First-principles data

| Crystal | Case | Functional | Hirshfeld atomic charge of each Al [e] | Hirshfeld atomic charge of each Cl [e] | Integrated spin density on each Al atom (Hirshfeld partitioning) | Integrated spin density on each Cl atom (Hirshfeld partitioning) |
|---|---|---|---|---|---|---|
| gaseous Al2Cl6⁻ | doublet, rearranged, anion of: aluminium trichloride dimer | ωB97X-D3(BJ) | 0.30 | -0.27 | 0.32 | 0.06 |